First-principles data

crystal & system & functional & remark & stable charge with the Fermi level at the VBM of Si [e] & stable charge with the Fermi level at the CBM of Si [e] \\
\hline
Si dangling bond (backed by three Si) near the interface of HfO2/SiO2 on Si(001) (model 2) & 0.6 Å into the silicon from its lower (001) interface with SiO2 (interface 4) & TASK & one site in one model; shallow levels aren't counted & 0.00 & -1 \\
V_N near the Si3N4/Si(111) interface & 3-coordinated site (all Si) in amorphous Si3N4, 1.2 Å away from interface 2 & DFT-r2SCAN & one site in one model; shallow levels aren't counted & 1 & -1 \\
a Si vacancy near the interface of SiO2 on Si(001) (model 3) & 3.3 Å into the Si from interface 2, at a site bonded to 4 Si & TASK & one site in one model; shallow levels aren't counted; the defect moves or rebonds away from this site; a nearby site is lower; a lower state of another sort isn't counted & 1 & -2 \\
V_N near the Si4O5N2/Si(001) interface & 3-coordinated site (all Si) in amorphous Si4O5N2, 3.4 Å away from interface 1 & HISS & one site in one model; shallow levels aren't counted; the defect moves or rebonds away from this site; includes a wider rearrangement of the stack & 1 & -1 \\